First-principles data

| Formula | Space group | Case | Method | Remark | Substitution energy [eV] |
|---|---|---|---|---|---|
| Rh7Co | Fm-3m | Fe_Co defect, sublattice concentration 1/4 | r²SCAN+rVV10 | not the ground state | -0.55 |
| Sn5Ge4Si3 | Cm | Bi_Sn defect (next to 1 Ge and 3 Sn), sublattice concentration 1/15 | DFT (LDA) | doubtful: it includes the strain energy of another functional's geometry | 0.59 |
| MnRh6Ga | Pmmm | In_Ga defect, sublattice concentration 1/4 | DFT-PBEsol | - | 0.80 |
| SrMg5 | P6/mmm | Ca_Sr defect, sublattice concentration 1/12 | TM | doubtful: it includes the strain energy of another functional's geometry | 0.21 |
| Hf4GeC2P | P-6m2 | B_C defect, sublattice concentration 1/8 | DFT (LDA) | doubtful: it includes the strain energy of another functional's geometry | 1.04 |
| ZrPt3Al2 | P63/mmc | Ni_Al defect, sublattice concentration 1/12 | r²SCAN+rVV10 | doubtful | 1.58 |
| Pd2AuGa2 | P4/mbm | Cd substituting for Au, 1 in 6 | DFT-HSE06 | doubtful: it includes the strain energy of another functional's geometry | -0.26 |
| Ba2CuO3 | Immm | Ce substituting for Ba, 1 in 10 | DFT-r2SCAN | - | -2.31 |
| MnFe6Ge | P-6m2 | Al_Fe defect (site 2 of 2), sublattice concentration 1/18 | PET-OMat-S (machine-learned potential) | - | -0.46 |
| Ca5Ir3O12 | P-62m | In_Ir defect, sublattice concentration 1/6 | DFT-HSE06 | - | -0.62 |
| La5Ir2O12 | C2/m | Mn_Ir defect, sublattice concentration 1/4 | DFT-PBEsol | doubtful: the cells may be in different spin or electronic states, so their differences needn't come from the stated change | -2.94 |
| MgZnSSe | Cm | Li_Zn defect (next to 1 S and 3 Se), sublattice concentration 1/8 | r²SCAN+D3(BJ) | - | 0.59 |
| IrNiCu2Al4 | Cmm2 | Pt substituting for Ir, 1 in 4 | DFT-HSE06 | - | 0.19 |
| ZrTi2N4 | Cmcm | Se substituting for N (next to 2 Ti and 2 Zr), 1 in 24 | DFT-r2SCAN | - | 2.26 |
| K2CaCdSb2 | P-4m2 | In_Cd defect, sublattice concentration 1/4 | r²SCAN+D4 | - | 0.59 |
| CoNiSi | Pnma | Mg substituting for Co, 1 in 8 | PET-OMat-S (machine-learned potential) | - | 0.68 |